Simulation summary

Within DFT (PBEsol), a Bi-for-Pb substitution in Au2Pb intermetallic in Fd-3m (25% Bi substitution) is found to have a calculated gap between filled and empty levels of 0.000 eV.

Within DFT (r2SCAN), Te substituting for Sb (site 1 of 4) in Al6NAsSb4 in C2 (12.5% Te) is found to have a calculated gap between filled and empty levels of 0.000 eV.

A neutral Si-on-Ti antisite in iron titanium silicide (Fe4TiSi3) in P4/mmm (32 atoms/cell) was studied in DFT (r2SCAN), where its calculated gap between filled and empty levels equals 0.138 eV.

A neutral N vacancy (site 4 of 7) in In2Ga6N7As in P3m1 (48-atom cell) was studied in DFT (r2SCAN), where its calculated gap between filled and empty levels equals 0.000 eV.

Within hybrid DFT (HSE06), Ba substituting for Sr in SrMoF6 in P312 (1 in 6) is found to have a calculated gap between filled and empty levels of 2.317 eV, a net spin moment of the cell of 12 μB and a largest spin moment on one atom of 1.268 μB.

A neutral Sn-site vacancy in SnGe9Si2 in P-4m2 (48 atoms/cell) was studied in DFT-LDA, where its calculated gap between filled and empty levels equals 0.000 eV.

A neutral La-site vacancy (site 1 of 4) in lanthanum yttrium oxide (La4Y2O9) in Cm (30 atoms/cell) was studied in DD-RSH-CAM, where its calculated gap between filled and empty levels equals 3.872 eV, its net spin moment of the cell equals 3 μB and its largest spin moment on one atom equals 0.862 μB.

Within hybrid DFT (HSE06), a Cr-for-Ge substitution in GeCu2O4 in C2/c (sublattice concentration 1/4) is found to have a calculated gap between filled and empty levels of 2.680 eV, a net spin moment of the cell of 2 μB and a largest spin moment on one atom of 1.648 μB.

A neutral Se vacancy (site 1 of 6) in Ge8SSe6Te in P1 (32-atom cell) was studied in DFT (PBEsol), where its calculated gap between filled and empty levels equals 0.000 eV.

Within PBE0, a neutral Ag-site vacancy in lithium strontium silver oxide (LiSr2AgO4) in P4/mmm (32 atoms/cell) is found to have a calculated gap between filled and empty levels of 1.789 eV, a net spin moment of the cell of 3 μB and a largest spin moment on one atom of 0.667 μB.

Within hybrid DFT (HSE06), an In-for-Pb substitution (site 2 of 6) in Pb6SSe3Te2 in Pmm2 (sublattice concentration 1/12) is found to have a calculated gap between filled and empty levels of 0.000 eV.

A neutral Bi-site vacancy (site 4 of 4) in cadmium gallium bismuth sulfide (CdGa4Bi4S) in Cm (30 atoms/cell) was studied in DFT (r2SCAN), where its calculated gap between filled and empty levels equals 0.000 eV.